First-principles data

Q: What does PET-MAD-S 1.6+D3(BJ) (machine-learned potential) give for SnSi4C5 (R3m) (+0.75% shear strain between [1-100] and [0001])?
A: The energy relative to the unstrained cell is 0.213 meV/atom and the shear stress is 0.859 GPa.